DFT results

r²SCAN predicts that K2 Mg1 O4 Sn1 (P2/m) has a calculated min. direct gap of 3.44 eV.
GGA-PBE gives B4 Be4 Si1 (Cc) a calculated min. direct gap of 0.38 eV.